Computed values

| compound | space group | case | functional | remark | result |
|---|---|---|---|---|---|
| Si | - | Zr in an interstitial position (Zr<sub>i</sub>), charge +1, spin 3/2, about Td symmetry, nucleus: Si with 4 Si at 2.32 to 2.35 Å, 4.84 Å from the atom with the most spin, mean of 4 alike | r²SCAN on HSE06 geometries | the isotropic part lacks core polarization | isotropic part of the ²⁹Si hyperfine tensor -8.82 MHz; A<sub>dip</sub>(²⁹Si) (A∥ = A<sub>iso</sub> + 2A_dip) -0.40 MHz |
| hexagonal AlTi<sub>2</sub>C | P6<sub>3</sub>/mmc | Mo incorporated on the Ti sublattice (Mo<sub>Ti</sub>) | DFT-r2SCAN | not checked against measurements | Mo impurity formation energy, referenced to bulk Mo and bulk Ti 0.75 eV |
| gaseous VI4 | - | name: vanadium tetraiodide | CCSD(T)//ωB97X-D3(BJ) | not checked against measurements; a large triples correction | first vertical ionization energy 7.62 eV; adiabatic ionization potential 7.78 eV; adiabatic electron affinity EA_ad 3.82 eV |
| gas-phase ligand exchange Cu(acac)2 + SiH2Cl2 → Cu(acac)Cl + SiH2ClOC(CH3)(CHC(CH3)(O)) | - | acac: acetylacetonate | transition-state theory with Eckart tunneling on PBE0-D3(BJ)//ωB97X-D3(BJ) | not checked against measurements | log₁₀ of the rate coefficient in cm³ molecule⁻¹ s⁻¹ at 100 °C in the high-pressure limit -23.6; log₁₀ of the rate coefficient in cm³ molecule⁻¹ s⁻¹ at 200 °C in the high-pressure limit -22.0; log₁₀ of the rate coefficient in cm³ molecule⁻¹ s⁻¹ at 300 °C in the high-pressure limit -20.9; log₁₀ of the rate coefficient in cm³ molecule⁻¹ s⁻¹ at 400 °C in the high-pressure limit -20.2 |
| low-density a-InGaZnO<sub>4</sub> model with ρ = 5.24 g·cm⁻³ | - | Ga atom (with a share of the trapped electrons; neighbours O at 1.84, 1.84 and 2.00 Å; nearest metal Ga at 2.42 Å; 3.32 Å from the defect) at interstitial H (charge -1; as a hydroxyl; nearest metals Zn at 2.5 Å, Ga at 2.7 Å, In at 2.9 Å, Ga at 3.3 Å and Ga at 3.6 Å) | DFT-r2SCAN | such values missed their lab check; a learned potential made the glass; metals trap two of the electrons, and in HSE06 such forms are almost never as stable as charge +1; includes a lasting rearrangement of the glass | C_Q(⁷¹Ga) 25.8 MHz; asymmetry η<sub>Q</sub> of the quadrupole coupling tensor 0.33 |
| hexagonal Ru | P6<sub>3</sub>/mmc | I1-type BSF on (0001), ε<sub>xx</sub> = ε<sub>yy</sub> = +2%, with x and y in the plane | DFT-r2SCAN | not checked against measurements | fault energy per unit area 383 mJ/m² |
| nitrogen incorporated in place of oxygen in an amorphous In-Zn-O network (In-to-Zn ratio of 1 to 2) | - | on a fourfold-coordinated O site with Zn (1.92, 1.99, 2.06 Å) and In (2.28 Å) neighbors in the pristine host | HSE06 (relaxed in HSE06) | a learned potential made the glass; not checked against measurements, and a related check on crystals missed; the RPA puts such levels lower in energy; one site in one model | transition level ε(+/-) measured down from the CBM 0.22 eV |
| gaseous BCl(NEtMe)⁻ | - | anion of: chloro(ethylmethylamido)boron | ωB97M-V//ωB97X-D3(BJ) | - | spin multiplicity of the lowest electronic state 1 |
| gas-phase ion-pair formation e⁻ + Co(NMe2) → Co⁺ + NMe2⁻ + e⁻ | - | - | CCSD(T)//ωB97X-D3(BJ) | not checked against measurements; a ground state's spin is unsure | thermochemical reaction threshold ΔE(0 K) 9.51 eV |
| unsupported (100) nanosheet comprising 6 cationic layers of m-ZrO<sub>2</sub> (P21/c) | - | pristine surfaces, ε<sub>biaxial</sub> = +3% | r²SCAN+rVV10 | not checked against measurements | ⟨q<sub>Bader</sub>⟩ of cations in cation layer 1 (surface layer = 1, average of both faces) 2.58 e; ⟨q<sub>Bader</sub>⟩ of cations in cation layer 2 (surface layer = 1, average of both faces) 2.66 e; ⟨q<sub>Bader</sub>⟩ of cations in cation layer 3 (surface layer = 1, average of both faces) 2.67 e |
| a-Al<sub>2</sub>O<sub>3</sub> slab with 7.2 surface OH per nm² | - | inhibitor layer of (3-aminopropyl)triethoxysilane (bound by APTES + OH* → SiC9H22NO3* + H2O), supercell area of 1.11 nm² | ωB97M-V//r²SCAN+rVV10 | r2SCAN+rVV10 missed its lab check on layers' densities and losses; another form of the layer is likelier; one patch of a glass that a learned potential made; some protons have moved; the full layer is unfavourable at 200 °C and 100 Pa; the slab has a lower form | incremental reaction energy per molecule from 1.8 to 2.7 molecules per nm² -0.40 eV; incremental reaction energy per molecule from 2.7 to 3.6 molecules per nm² 0.97 eV |
| the aqueous cleavage of the Si-N bond of Si(OSiH3)3-NHSiH3 (a cluster model of silicon oxynitride) by water | - | 3 further explicit waters, in pure water, associative path | r²SCAN-D4/SMD//B3LYP-D4 | this method missed its lab check; in ωB97M-V/SMD it lies below a neighboring minimum, so is no barrier from that side | free energy of the third activated complex (H transfer) relative to the sum of the individual reactant free energies at 25 °C 63.1 kJ mol⁻¹ |
| HfO<sub>2</sub>(-111) (monoclinic, chlorinated surface, 9.2 Cl/nm²) | - | ligand transfer Cl* + Sn(acac)2 → acac* + SnCl(acac), which hands acac to a top Hf atom (originally bonded to 4 O and 3 Cl), cell area 1.31 nm² | ωB97M-V//r²SCAN+rVV10 | not checked against measurements; includes the strain of a crowded layer | initial-state adsorption energy E<sub>ads</sub> (negative values indicate binding) -0.81 eV |
| reaction Ni(tmeda)Cl* → Ni(tmeda)* + Cl* on Si-terminated NiSi2(111) | - | tmeda: tetramethylethylenediamine | harmonic transition-state theory on r²SCAN+rVV10//rev-vdW-DF2 | the same calculation in rev-vdW-DF2 missed its lab check on barriers; the barrier may be far too high, as the path may not begin at the reactant's lowest pose | log10 of the forward rate coefficient in s⁻¹ at 200 °C 8.2; log10 of the forward rate coefficient in s⁻¹ at 300 °C 9.2; log10 of the forward rate coefficient in s⁻¹ at 400 °C 9.9; log10(k<sub>rev</sub>/s⁻¹) at 300 °C, per site at unit coverages 4.1 |
| (0001) surface of LaF<sub>3</sub> | - | reaction La(CH3CN)* + 3 F* → La vacancy + LaF3(CH3CN)(g) at a top La atom (originally bonded to 9 F), cell area 1.33 nm² | RPBE//r²SCAN+rVV10 | not checked against measurements | energy to desorb the etch product 2.33 eV |
| gas-phase reaction MnCp(CO)2(CNMe) → MnCp(CO)(CNMe) + CO | - | CNMe: methyl isocyanide | ωB97M-V//PBE0-D3(BJ) | this method missed its lab check; unsure, as CCSD(T) disagrees | enthalpy of bond dissociation at 298 K 166.8 kJ mol⁻¹; reaction free energy at 298 K and 1 bar 111 kJ mol⁻¹; reaction free energy at 500 K and 1 bar 72 kJ mol⁻¹; reaction free energy at 700 K and 1 bar 34 kJ mol⁻¹ |
| monoclinic ZrHfO<sub>4</sub> | Pc | Ag incorporated on the Hf sublattice (Ag<sub>Hf</sub>), atomically ordered alloy, global-minimum geometry for each charge state q | DFT-r2SCAN | not checked against measurements | relaxation volume in charge state -3 with the Fermi level at the valence band maximum 12.8 Å^3; V<sub>rel</sub> (q = -3, E<sub>F</sub> = CBM) 6.5 Å^3; dΔE_f/dε for (001) in-plane biaxial strain (positive in tension), q = -3, ε<sub>F</sub> = 0 at the VBM -178 meV/%; formation energy change per unit tensile strain under [100] uniaxial stress, q = -3, E<sub>F</sub> at the valence band maximum -4 meV/% |
| the reaction Ir(acac)3(g) + 69/4 O2(g) → Ir(s) + 15 CO2(g) + 21/2 H2O(g) | - | acac: acetylacetonate | ωB97M-V with measured sublimation enthalpies | this method missed its lab check | ΔH<sub>rxn</sub>(298 K) -74.46 eV |
| F⁻-induced Ge-Ge bond breaking in GeH<sub>2</sub>(OH)-GeH<sub>3</sub> (a germanium cluster model) in water | - | 3 additional explicit water molecules, 1 M etchant, associative mechanism | PBE0-D3(BJ)/SMD//B3LYP-D4 | this method missed its lab check | Gibbs free energy of the product complex relative to the separated reactants at 25 °C 53.7 kJ mol⁻¹ |
| the reaction Ti(CH3CH(CH2)CH3)(CH3)Cl2* + H* → Ti(CH3)Cl2* + CH3CH(CH3)CH3* on Al-terminated Al3Ti(110) | - | - | r²SCAN+rVV10//rev-vdW-DF2 | the same calculation in rev-vdW-DF2 missed its lab check | activation energy E<sub>a</sub> (reference: reactants adsorbed separately) 0.87 eV |
| BHCl<sub>2</sub>(ads) on Cu(111) | - | - | optB88-vdW//rev-vdW-DF2 | the same calculation in rev-vdW-DF2 missed its lab check | energy of adsorption (negative = exothermic) -0.62 eV; E<sub>form</sub> (ref. HCl(g), BH<sub>3</sub>(g), H<sub>2</sub>(g)) -2.41 eV |
| amorphous GeO2 | - | reaction Ge-O + H2 → Ge-H + H-O of one molecule with one Ge-O bond, at one 1.76 Å bond picked as typical, with the attacked Ge bonded to 4 O, and the leaving O to 2 Ge at an angle of 126° to the bond, in the product | r²SCAN+rVV10 | a learned potential made the glass; reducing the cations instead may be far more favourable | leaving-group distance d(Ge–O_lg) at the attacked Ge 3.58 Å; interatomic distance from the attacked Ge center to the attacking H of the reacting molecule 1.50 Å; distance between the attacking H of the molecule and the transferred H 2.03 Å; interatomic distance between the departing O and the migrating H 0.97 Å |
| 1L-MoS<sub>2</sub> | - | one impact of a neutral 25 eV Ar atom, normal incidence, aimed 0.1 Å from the center of the widest gap in the top layer, impact parameters 1.73 and 1.87 Å to two top-layer S atoms, slab temperature 0 K, depth measured from the topmost host atom (negative above it) | r²SCAN molecular dynamics | one trajectory, not a mean | slab kinetic energy at 80.6 fs 4.84 eV; slab kinetic energy at 164.8 fs 4.83 eV; slab kinetic energy at 261.8 fs 5.48 eV; slab kinetic energy at 307.9 fs 8.88 eV; slab kinetic energy at 334.2 fs 9.05 eV; slab kinetic energy at 374.7 fs 9.84 eV |
| removal of one neutral hydrogen atom from gaseous SeHBr⁻ to leave SeBr⁻ | - | - | ωB97M-V//ωB97X-D3(BJ) | not checked against measurements | dissociation energy at 0 K 2.37 eV |